DFT results

We ran a mean-field microkinetic model on optB88-vdW//rev-vdW-DF2 (worse than guessing on published processes) on the three-step RuH<sub>2</sub>(PF<sub>3</sub>)<sub>4</sub>/SiCl<sub>4</sub>/H<sub>2</sub> thermal ALD process for RuSi on Ru/Si-terminated RuSi(110) (CsCl structure) (doses: 10 Pa for 2 s then 100 Pa for 10 s then 100 Pa for 10 s, with 5 s purges) (remark: this model missed its lab check; growth from the precursor alone may be false; unlimited, CVD-like growth from an endless supply of gas, off the film's composition, with solid RuP2 favoured; not yet steady) and found that its net Ru growth per cycle (200 °C) is 0.84 atoms/nm² and its net Si growth per cycle (200 °C) is 1.3 atoms/nm².

When an AB-type thermal ALD process for Ru on Ru(0001) (A = Ru(MeCp)2, B = (CH<sub>3</sub>)<sub>3</sub>CNH<sub>2</sub>) (doses: 10 Pa for 2 s then 100 Pa for 10 s, with 5 s purges) is calculated with a mean-field microkinetic model on rev-vdW-DF2 (worse than guessing on published processes) (remark: this model missed its lab check; the model has no sink for the precursor's carbon, so any that stays limits growth; no growth of Ru, with solid C favoured; that may be false, as this functional puts deposition too far uphill), the net Ru growth per cycle (100 °C) is 0.00 atoms/nm², the net Ru growth per cycle (200 °C) is 0.00 atoms/nm², the net Ru growth per cycle (300 °C) is 0.00 atoms/nm² and the net Ru growth per cycle (400 °C) is 0.00 atoms/nm².